crystal & symmetry & system & theory & remark & migration barrier counted from the lowest metastable state on its path (along c) [eV] \\
\hline
YAl$_{3}$ & P6$_{3}$/mmc, #194 & native Y interstitial & RPBE & the same calculation in r2SCAN missed its lab check on diffusion in compounds; a lower path may exist & 1.12 \\